Calculated properties

When Si on B's site next to Si on B's site in BN [F-43m] (charge +1, spin 1/2, about C2v symmetry, nucleus: B with 4 N at 1.53 to 1.58 Å, 2.55 Å from the atom with the most spin, mean of 2 alike) is calculated with r2SCAN on HSE06 geometries, the CQ(¹¹B) is -0.53 MHz and the net unpaired spin inside the atomic Voronoi polyhedron is 0.034 electrons. We ran r2SCAN on HSE06 geometries on a defect pair of fluorine incorporated on the oxygen sublattice and boron incorporated on the magnesium sublattice in rock salt magnesium oxide (charge -1, spin 1/2, about Cs symmetry, nucleus: B with 1 O at 1.41 Å and 3 Mg at 2.25 to 2.50 Å, part of the defect and with the most spin) and found that its CQ(¹¹B) is 4.09 MHz and its net unpaired spin inside the atomic Voronoi polyhedron is 0.645 electrons.